{"compound": "SrRuTeO₆", "space_group": "P312", "system": "N_O center, sublattice concentration 1/18", "method": "DFT-HSE06", "lattice parameter a [angstrom]": 5.210, "c lattice constant [angstrom]": 5.396, "average nearest-neighbor distance at the 2-coordinate dopant site [angstrom]": 1.912, "atomic volume change ΔΩ/Ω0 [%]": 0.492}
{"compound": "ordered Ga₀.₅Al₀.₅Sb", "space_group": "C222", "system": "Ga_Al⁰ center (site 2 of 2), 24-atom supercell, referenced to the pure elements", "method": "PBEsol+D3(BJ)", "remark": "doubtful: it includes the strain energy of another functional's geometry", "energy of formation [eV]": -0.05}
{"compound": "Mg₂Nb₂O₇ (010)", "space_group": "C2/m", "system": "t_film = 4.4 Å", "method": "DFT-r2SCAN", "electron affinity (EA) [eV]": 2.59}
{"compound": "Ge6Si3C", "space_group": "Cm", "system": "Bi substituting for Ge (site 3 of 6), 1 in 18", "method": "DFT-r2SCAN", "lattice parameter a [angstrom]": 6.695, "lattice parameter b [angstrom]": 3.867, "c lattice constant [angstrom]": 15.90, "average nearest-neighbor distance at the 4-coordinate dopant site [angstrom]": 2.630, "atomic volume change ΔΩ/Ω0 [%]": 2.872}
{"compound": "ordered In₀.₈Al₀.₂P₀.₈Sb₀.₂", "space_group": "I-4m2", "system": "As_P center (next to 4 In), sublattice concentration 1/12", "method": "DFT-r2SCAN", "lattice parameter a [angstrom]": 4.210, "c lattice constant [angstrom]": 29.82, "average nearest-neighbor distance at the 4-coordinate dopant site [angstrom]": 2.632, "atomic volume change ΔΩ/Ω0 [%]": 0.666}
{"compound": "Hf₂FeIr₂CoGa₂", "space_group": "P-4m2", "method": "N12", "maximum site-projected spin moment [Bohr magnetons]": 0.949}
{"compound": "MgHN", "space_group": "Ama2", "method": "WC", "calculated band gap Eg [eV]": 2.55}
{"compound": "Be4B", "space_group": "P4/nmm", "system": "neutral Be vacancy (11-fold site), 40-atom cell", "method": "HSE12s", "electronic DOS in a window of about ±0.4 eV centered on the Fermi energy [states/eV per atom]": 0.095}
{"compound": "CaZrNi₂Sb₂ (11-20)", "space_group": "R3m", "system": "t_film = 8.7 Å", "method": "DFT-PBEsol", "specific surface energy [J m-2]": 1.41}
{"compound": "Hf₂SnS₅Se", "system": "In_Hf center (next to 6 S) in a sheet, sublattice concentration 1/6", "method": "DFT (LDA)", "remark": "doubtful", "electron work function [eV]": 6.63}
{"compound": "Co₂Ni₃Al₂", "space_group": "C2/m", "method": "MACE-MPA-0 (machine-learned potential)", "mean atomic volume [Å³/atom]": 11.6}
{"compound": "PtAu4Ag", "space_group": "Cmc21", "method": "DFT-PBEsol", "remark": "without LO-TO splitting", "highest Γ-point phonon frequency [cm^-1]": 169}
{"compound": "PtPdSi", "space_group": "Amm2", "system": "(010) surface, 14.9 Å film", "method": "DFT-r2SCAN", "remark": "doubtful: the cells may differ in a second way, such as a distortion that only some of them made, so their differences needn't come from the stated change", "film thickness (nucleus to nucleus) [angstrom]": 14.00}
{"compound": "ordered ZrS₁.₅Se₀.₅", "space_group": "Pmn2₁", "method": "r2SCAN+D3(BJ)", "calculated band gap Eg [eV]": 1.11}
{"compound": "ordered Sn₀.₂₅Si₀.₇₅ (010)", "space_group": "Imm2", "system": "19.8 Å film with H-terminated surfaces", "method": "DFT (LDA)", "IP [eV]": 4.36}
{"compound": "Cr₃FeCo₈", "space_group": "Cm", "method": "MEAM (force field)", "bulk modulus [GPa]": 202}
{"compound": "CoNb₂Se₆", "space_group": "C2/m", "method": "DFT (LDA)", "electronic DOS in a window of about ±0.4 eV centered on the Fermi energy [states/eV per atom]": 0.738}
{"compound": "ScRh₄Ga₃", "space_group": "Pmmm", "method": "mBEEF", "electronic DOS in a window of about ±0.4 eV centered on the Fermi energy [states/eV per atom]": 0.290}
{"compound": "TiTa₃O₆", "space_group": "R-3", "system": "Cl_O center (4-fold site), sublattice concentration 1/24", "method": "DFT-r2SCAN", "maximum site-projected spin moment [Bohr magnetons]": 0.177}
{"compound": "Y₂Pd₉Te", "space_group": "P4/mmm", "system": "Fe_Pd center (site 2 of 4), sublattice concentration 1/36", "method": "DFT-PBEsol", "electronic DOS in a window of about ±0.4 eV centered on the Fermi energy [states/eV per atom]": 0.532, "spin polarisation near the Fermi level [%]": -15.96, "net magnetic moment of the simulation cell (spin only) [Bohr magnetons]": 3.833, "maximum site-projected spin moment [Bohr magnetons]": 3.039}
{"compound": "ordered Sr₀.₅Ca₀.₅Ni₂Sn", "space_group": "P-6m2", "system": "v_Ni⁰ center (7-fold site), 32-atom supercell, referenced to the pure elements", "method": "PET-OMat-S (machine-learned potential)", "energy of formation [eV]": 0.17}
{"compound": "ordered Sc₀.₅Al₀.₅N", "space_group": "Pm", "system": "v_Al⁰ center (site 1 of 4), 32-atom simulation cell", "method": "DD-r2SCANH", "remark": "doubtful", "calculated largest energy gap near the Fermi level [eV]": 2.045, "calculated energy gap between occupied and unoccupied states [eV]": 2.045, "net magnetic moment of the simulation cell (spin only) [Bohr magnetons]": 1, "maximum site-projected spin moment [Bohr magnetons]": 0.663}
{"compound": "Hf₃Zr₂TiN₆", "space_group": "P-3m1", "system": "S_N center (site 2 of 3), sublattice concentration 1/24", "method": "MS1", "remark": "doubtful: it includes the strain energy of another functional's geometry", "substitution energy [eV]": 2.71}
{"compound": "RuCo₂Cu", "space_group": "I-4m2", "method": "DFT-PBEsol", "remark": "doubtful", "polycrystalline longitudinal sound velocity [km/s]": 6.078, "vt (polycrystal) [km/s]": 3.305, "Debye temperature from elastic wave velocities [K]": 490.5}